Calculated properties

BaZrSi2O7 in C2, No. 5; r2SCAN; 46 component of the elastic stiffness tensor in Voigt notation 25.6 GPa
urea phase I (CH4ON2); r2SCAN+rVV10; n-type DOS effective mass 0.76 mₑ; N_c at room temperature 1.7e+19 cm⁻³; energy of the next conduction band above the lowest one 0.85 eV; valence-band hole effective mass 5.0 mₑ; m*_DOS,h 4.9 mₑ; valence-band effective DOS at room temperature 2.8e+20 cm⁻³
AgMn(PO4)2 in C2/m, No. 12; GW (G₀W₀@r2SCAN); computed direct band gap 1.79 eV; quasiparticle renormalization factor Z at the VBM 0.69; Z(CBM) 0.68
AuScTe2 in P2_1/c, No. 14; HSE06; computed direct band gap 1.13 eV; computed E_gap with SO coupling 0.97 eV; computed minimum direct band gap with spin-orbit coupling 0.97 eV
YSi3N5 in P2_12_12_1, No. 19; r2SCAN; 11 component of the elastic stiffness tensor in Voigt notation 345 GPa; 12 component of the elastic stiffness tensor in Voigt notation 103 GPa; 13 component of the elastic stiffness tensor in Voigt notation 93.0 GPa; 22 component of the elastic stiffness tensor in Voigt notation 347 GPa; 23 component of the elastic stiffness tensor in Voigt notation 107 GPa; 33 component of the elastic stiffness tensor in Voigt notation 248 GPa
Ca2Ag3USe6 in C2/m; r2SCAN+rVV10; ΔH_f -1.19 eV per atom
Ta2NbRu in P4/mmm, No. 123; r2SCAN; orbital-resolved DOS at E_F for Ta 5d (eV⁻¹ per Ta atom) 0.30; orbital-resolved DOS at E_F for Nb 4d (eV⁻¹ per Nb atom) 0.57; orbital-resolved DOS at E_F for Ru 4d (eV⁻¹ per Ru atom) 0.30
K3Pb2TaS6 in C2/m, No. 12; r2SCAN+rVV10 shifted to the HSE06 gap; static refractive index n(0) 2.84; electronic dielectric constant 8.09; n at 589 nm 3.77; long-wavelength refractive-index anisotropy 0.670; refractive-index anisotropy at 589 nm 1.856; direct optical absorption onset E_onset at 1 μm⁻¹ 1.83 eV